DFT (r2SCAN) predicts that high tridymite (silica) ((10-10) biaxial strain, ε_∥ = +1.6%, ε_⊥ = 0) has an average electron effective mass of 0.59 m_0. In the lab, SiO2 (amorphous) shows an electron mass of 0.5 m_e (film, tunnelling effective mass, thermally grown thin oxide, Fowler-Nordheim tunnelling).

hybrid DFT (HSE06) predicts that CsLiSnN2 in P-4m2 has a computed band gap of 1.54 eV.

SevenNet-l3i5 (machine-learned potential) predicts that Pd2BC2 in I4/mmm has a formation energy from the elements of 0.78 eV atom⁻¹.

MS2 gives AlIn3SbP3 in R3m an average electron effective mass of 0.12 m_0.

DFT (LDA) predicts that YPb3 in Pm-3m, No. 221 has a compression modulus of 62 GPa.

PET-OMAD-S (machine-learned potential) gives TaVMoP3 in P-6 a polycrystalline shear modulus in the Voigt-Reuss-Hill approximation of 121.4 GPa, a Hill-averaged Young's modulus of 302.3 GPa, an elastic stiffness constant C11 of 282.1 GPa, an elastic stiffness constant C12 of 112.3 GPa, an elastic stiffness constant C13 of 155.4 GPa and an elastic stiffness constant C33 of 417.7 GPa.

DFT (r2SCAN) predicts that AuScAg2 in Fm-3m (on the lattice of AuScZn2) has a density of states within about 0.2 eV of the Fermi energy of 0.556 states/eV per atom and an avg. Fermi velocity v_F of 6.046 10⁵ m/s.

GFN1-xTB (tight binding) predicts that ordered AlP0.8As0.2 in I-4, No. 82 has a volume per atom of 21.4 Å³ per atom.

RPBE predicts that K2CuBiBr6 in Fm-3m, No. 225 (at 4 GPa) has a computed band gap of 0.71 eV.

DFT (PBEsol) gives Ruddlesden-Popper Sr2SnO4 in I4/mmm (+1% biaxial strain in the (100) plane) a volume per atom of 15.0 Å³ per atom.

DFT (PBEsol) gives Li2TiWO6 in R3, No. 146 (under uniaxial strain of -2.4% in the [0001] direction) a computed minimum direct band gap of 2.914 eV.

DFT (LDA) gives Ag6InSn in P4/mmm, No. 123 (remark: doubtful: it includes the strain energy of another functional's geometry) a formation energy from the elements of 0.02 eV atom⁻¹.

DFT (LDA) gives Ti3VO8 in P-4m2, No. 115 (under uniaxial strain of -3% in the [001] direction) a net spin moment of 0.08 Bohr magnetons per atom.

DFT (PBEsol) gives Ni2GeSi in Pm a density of states within about 0.4 eV of the Fermi energy of 0.329 states/eV per atom.

DFT (PBEsol) gives Al2Ga2P2AsSb in Cm, No. 8 a volume per atom of 22.9 Å³ per atom.

DFT (PBEsol) gives FeCr3C4 in Pmmm, No. 47 (remark: doubtful: it includes the strain energy of another functional's geometry) a formation energy from the elements of 0.21 eV atom⁻¹.